Simulation summary

## LaPRu₂Zn(112) surface (space group P4/nmm)
PET-MAD, on structures that it relaxed and DFT didn't results
remark: on (112), next to La, Ru and Zn
activation energy for dissociative chemisorption of N₂(g) (ML potential energies and geometries): 1.43 eV
energy barrier for N₂(ads) dissociation from a machine learning force field (MLFF), with structures optimised by the same model: 2.28 eV
transition-state energy for N₂ dissociation (MLIP energies and geometries): 1.43 eV
MLIP energy of adjacent coadsorbed N₂ fragments (MLIP-relaxed structures): -0.66 eV

## CaLi₄Zn(101̄0) surface (space group P6̄m2)
PET-MAD, on structures that it relaxed and DFT didn't results
remark: on the LiCa side of (10−10), with the saddle 0.84 eV below the gas
activation energy for dissociative chemisorption of N₂(g) (ML potential energies and geometries): 0.00 eV